Q: What does r²SCAN with semicore states give for an O atom (bonded to 1 Ga and 3 Zn at 1.82 to 2.35 Å) in amorphous InGaZnO4 (cooled at 270 K/ps) (defect-free, quenched sample 5) (remark: such values missed their lab check; a learned potential made the glass)?
A: The ¹⁷O quadrupole coupling constant (C_Q) is 3.33 MHz.